First-principles data

Crystal  Space group  Case  Method  Calculated smallest direct gap [eV]
Cd<sub>2</sub>Mg<sub>2</sub>S<sub>3</sub>Se  Cm, No. 8  (010) facet, 8.2 Å film  DFT-HSE06  3.266